Compound & Space group & System & Method & Nearest-neighbour Ag–Te distance, charge state 0 [Å] & Ag displacement from the ideal lattice site, charge state 0 [Å] & Nearest-neighbour Ag–Te distance, charge state -1 [Å] & Ag displacement from the ideal lattice site, charge state -1 [Å] \\
\hline
cubic Mg3CdTe4 & P-43m & Ag-for-Mg substitution, chemically ordered alloy & r2SCAN+rVV10 & 2.77 & 0.02 & 2.79 & 0.01 \\